First-principles data

DFT (r2SCAN) predicts that a free-standing [0001] nanowire (d = 0.43 nm) of Al3Cu2 in P-3m1, no. 164 (wire stoichiometry Al3Cu2, 5 atoms in the 1D unit cell) has a fractional coordination loss 1 − ⟨Z⟩/Z_bulk of the ideal cut (neighbors within 3 Å) of 57 % and a proportion of under-coordinated atoms in the unrelaxed, as-cut geometry of 100 %. DFT (r2SCAN) predicts that a free-standing 0.87 nm diameter [111] nanowire of RuSi in Pm-3m (24 atoms per repeat, as Ru12Si12) has a fractional coordination loss 1 − ⟨Z⟩/Z_bulk of the ideal cut (neighbors within 3.03 Å) of 29 % and a proportion of under-coordinated atoms in the unrelaxed, as-cut geometry of 75 %.